DFT results

rock-salt LiH; r²SCAN+D4; maximum phonon frequency at Γ with the non-analytical term correction 1128 1/cm; long-wavelength LO phonon frequency ωLO 1128 1/cm [experimental value: zone-centre LO phonon 1109 cm⁻¹ (7Li isotope, infrared reflectivity)]
NaCl; revPBE+D3; maximum phonon frequency at Γ with the non-analytical term correction 267 1/cm; long-wavelength LO phonon frequency ωLO 267 1/cm [experimental value: zone-centre LO phonon 264 cm⁻¹ (NaCl structure, 80 K, inelastic neutron scattering)]
Mg3Al2Si3O12 in Ia-3d; r²SCAN, harmonic; maximum phonon frequency at Γ with the non-analytical term correction 1068 1/cm
CsCl-type TlCl; r²SCAN0; maximum phonon frequency at Γ with the non-analytical term correction 165 1/cm; long-wavelength LO phonon frequency ωLO 165 1/cm [experimental value: zone-centre LO phonon 159 cm⁻¹]
alpha-KLuW₂O₈; HSE06+D3; maximum phonon frequency at Γ with the non-analytical term correction 979 1/cm
rock-salt AgF; vdW-DF3-opt2 (remark: the same as without the splitting, since it is a metal in vdW-DF3-opt2); maximum phonon frequency at Γ with the non-analytical term correction 186 1/cm [experimental value: zone-centre LO phonon 9.6 THz, or 320 cm⁻¹ (NaCl structure)]
rock-salt NaF; HSEsol; maximum phonon frequency at Γ with the non-analytical term correction 419 1/cm; long-wavelength LO phonon frequency ωLO 419 1/cm [experimental value: zone-centre LO phonon 419 cm⁻¹ (NaCl structure, 298 K, IR reflectivity analysis)]
cubic BAs; r²SCAN0; maximum phonon frequency at Γ with the non-analytical term correction 731 1/cm; long-wavelength LO phonon frequency ωLO 731 1/cm [experimental value: zone-centre LO phonon 714 cm⁻¹ (zinc blende, Raman scattering)]
3R-CuFeO₂; r²SCAN (remark: with HSE06's ε∞); maximum phonon frequency at Γ with the non-analytical term correction 706 1/cm
perovskite KCuF₃ in No. 140; vdW-DF-cx (remark: the same as without the splitting, since it is a metal in vdW-DF-cx); maximum phonon frequency at Γ with the non-analytical term correction 433 1/cm
orthorhombic WTe₂; OFR2 (remark: the same as without the splitting, since it is a metal in OFR2); maximum phonon frequency at Γ with the non-analytical term correction 238 1/cm
AlAs; r²SCAN+rVV10; maximum phonon frequency at Γ with the non-analytical term correction 401 1/cm; long-wavelength LO phonon frequency ωLO 401 1/cm [experimental value: zone-centre LO phonon 402 cm⁻¹ (zincblende)]
pyrochlore Nd₂Zr₂O₇; GGA-PBE; maximum phonon frequency at Γ with the non-analytical term correction 725 1/cm
nine-layer rhombohedral BaRuO₃; vdW-DF3-opt2 (remark: the same as without the splitting, since it is a metal in vdW-DF3-opt2); maximum phonon frequency at Γ with the non-analytical term correction 657 1/cm
rutile SnO₂; HSE; maximum phonon frequency at Γ with the non-analytical term correction 776 1/cm
RuO2 in P42/mnm; revPBE (remark: the same as without the splitting, since it is a metal in revPBE); maximum phonon frequency at Γ with the non-analytical term correction 661 1/cm
diamond (C); SCAN (remark: the same as without the splitting, since it has no polar mode); maximum phonon frequency at Γ with the non-analytical term correction 1343 1/cm [experimental value: zone-centre LO phonon 39.9 THz (diamond, 300 K, degenerate TO/LO mode, Raman spectroscopy)]
PtSe2 in P-3m1; GGA-PBE (remark: it relaxed far from the starting structure); maximum phonon frequency at Γ with the non-analytical term correction 222 1/cm
CdTe; r²SCAN+D3; maximum phonon frequency at Γ with the non-analytical term correction 166 1/cm; long-wavelength LO phonon frequency ωLO 166 1/cm [experimental value: zone-centre LO phonon 171 cm⁻¹ (sphalerite)]
AlSb in F-43m; revPBE; maximum phonon frequency at Γ with the non-analytical term correction 317 1/cm; long-wavelength LO phonon frequency ωLO 317 1/cm [experimental value: zone-centre LO phonon 345 cm⁻¹ (ZnS structure, infrared reflectivity oscillator fit)]
Cr₂O₃ in No. 167; PBEsol+U, on the crystal relaxed again in that; maximum phonon frequency at Γ with the non-analytical term correction 713 1/cm
tetragonal BaWO₄; r²SCANh; maximum phonon frequency at Γ with the non-analytical term correction 955 1/cm
InP; PBE+D3; maximum phonon frequency at Γ with the non-analytical term correction 333 1/cm; long-wavelength LO phonon frequency ωLO 333 1/cm [experimental value: zone-centre LO phonon 43 meV (300 K)]
Ba3V2O8 in R-3m; DFT-LDA; maximum phonon frequency at Γ with the non-analytical term correction 940 1/cm